{"formula": "LaYGa₂", "sg": "P4/mmm", "case": "(110) facet, film thickness 5.1 Å", "xc": "r2SCAN", "D(E) averaged from about 0.2 eV below to about 0.2 eV above EF [states/eV per atom]": 0.781}
{"formula": "AgSn₂Sb₃", "sg": "Cc", "case": "neutral antisite silver on the tin sublattice (site 2 of 2), supercell of 36 atoms", "xc": "PBEsol", "average outward displacement of the defect's nearest neighbors [Å]": -0.159, "displacement d_max of the most displaced host atom [Å]": 0.223}
{"formula": "ZrOsFeSn", "sg": "P4̄3m", "xc": "r²SCAN+rVV10", "atomic volume [Å³ per atom]": 15.9}
{"formula": "double perovskite Ba₂YSbO₆", "sg": "Fm3̄m", "case": "bismuth dopant on an antimony site, sublattice concentration 1/4", "xc": "HSE12", "calculated largest eigenvalue gap in the neighborhood of the Fermi level [eV]": 4.381, "calculated electronic gap between occupied and empty levels [eV]": 4.381}
{"formula": "CaRuAsF", "sg": "P4/nmm", "case": "(100) facet, film thickness 6.0 Å", "xc": "r2SCAN", "mean nearest-neighbor separation [Å]": 2.331, "slab thickness d between the centres of the outermost atoms [Å]": 4.250, "shortest interatomic distance d_min [Å]": 2.287}
{"formula": "Li₂MnF₅", "sg": "C2/c", "case": "neutral vacancy on the fluorine sublattice (next to 2 Li and 2 Mn), supercell of 32 atoms", "xc": "PBEsol", "remark": "doubtful", "net μ_spin per cell [Bohr magnetons]": 0.056, "maximum site-projected spin moment [Bohr magnetons]": 3.555}
{"formula": "BaNiRuGe2", "sg": "I-4m2", "case": "(100) surface, 6.1 Å film", "xc": "PBEsol", "D(E) averaged from about 0.2 eV below to about 0.2 eV above EF [states/eV per atom]": 0.510}
{"formula": "MnCo2PdNi4", "sg": "Pmmm", "xc": "PBEsol", "net magnetization [μB/atom]": 1.10}
{"formula": "Ti₃WCo₂", "sg": "P4/mmm", "case": "neutral vacancy on the cobalt sublattice, 24-site supercell, all Δμ = 0 relative to the elemental phases", "xc": "MS1", "remark": "doubtful: it includes the strain energy of another functional's geometry", "defect formation enthalpy ΔHf [eV]": 1.90}
{"formula": "Ni₆CoPt", "sg": "P6̄m2", "xc": "MACE-MPA-0 (machine-learned potential)", "Voigt–Reuss–Hill shear modulus [GPa]": 86.02, "isotropic Young's modulus in the Voigt–Reuss–Hill (VRH) scheme [GPa]": 227.2, "ω_max(Γ) of the simulation cell [cm⁻¹]": 266.3, "alloy formation enthalpy from the P63/mmc parent compounds Ni₃Pt and Ni₃Co [meV atom⁻¹]": 13.51, "Hill-averaged Poisson ratio": 0.321, "isotropic aggregate VP [km/s]": 5.487}
{"formula": "Hf₂PdAu₃", "sg": "P4mm", "case": "titanium dopant on a hafnium site (next to 9 Au and 1 Pd), sublattice concentration 1/8", "xc": "PBEsol", "energy of substitution [eV]": 0.45}
{"formula": "BaHg₂", "sg": "Imma", "case": "(110) facet, film thickness 4.3 Å", "xc": "BEEF-vdW", "work function φ [eV]": 2.93}
{"formula": "Nb₄Co₂Ag", "sg": "Cmmm", "xc": "PBEsol", "bulk modulus K [GPa]": 210}
{"formula": "CaGeO₃", "sg": "R3̄", "xc": "OFR2", "calculated direct gap Eg,dir [eV]": 4.365}
{"formula": "Mg₃Zn₄O₇", "sg": "C2/m", "case": "neutral vacancy on the oxygen sublattice (next to 6 Zn), supercell of 28 atoms", "xc": "MS0", "calculated largest eigenvalue gap in the neighborhood of the Fermi level [eV]": 1.660, "calculated electronic gap between occupied and empty levels [eV]": 1.660}
{"formula": "LaRuPdSi₂", "sg": "I4̄m2", "case": "(100) facet, film thickness 12.3 Å", "xc": "PBEsol", "specific surface energy [J/m^2]": 1.75}